[DFT (PBEsol)] YNiGe3 [Cmmm], compare: mixture: volume in PBEsol = 17.52 Å³ per atom, formation energy in PBEsol = -0.661 eV per atom
[Boltzmann equation in r²SCAN] Gd6NiTe2 [P-62m]: share of the lattice thermal conductivity that is tunnelling between modes at 300 K by the Boltzmann equation in r2SCAN = 5.22 %, mean width of the phonons, as a share of their frequency, at 300 K by the Boltzmann equation in r2SCAN = 1.16 %
[DFT (r2SCAN)] YZrFe4 [F-43m], (110) surface: work function = 3.7 eV
[derived from AMSET without the carriers' screening of phonons (r²SCAN's bands fitted to HSE06's, with spin-orbit coupling), and from the phonons' Boltzmann equation (r²SCAN)] ZnGa2GeN4 [I-42m]: peak figure of merit with electrons at 900 K for the lattice scaled from 300 K = 0.0167
[r²SCAN, with independent particles] ScNb4C4 [C2/m]: film's extinction coefficient k at 365 nm = 2.56, film's refractive index n at 365 nm = 2.95
[DFT (r2SCAN)] Ca2AlO4 [I4/mmm]: net moment = 0.1 μB/atom
[DFT (r2SCAN)] WMn3B4 [Pmm2]: volume = 9 Å³/atom
[r²SCAN0] CaHgO2 [R-3m]: volume = 17 Å³/atom
[a calculation of effective masses (r²SCAN on HSE06's structure, without spin-orbit coupling)] alpha-bismuth niobate: holes' distance to the next band at their edge = 0.11 eV
[DFT (r2SCAN)] Hg6Tl [P4/mmm]: net moment = 0.0 μB/atom
[an optimally tuned hybrid (PBE-based, with a spin-orbit correction)] wurtzite-stannite Cu2MgSiSe4: theoretical excess of the least direct gap over the band gap, by the optimally tuned hybrid = 0.00 eV
[r²SCAN+U+rVV10, Reuss's bound at 300 K] Rb2Mn3Br8 [R-3m]: Reuss bulk modulus at 300 K by r2SCAN+U = 18.7 GPa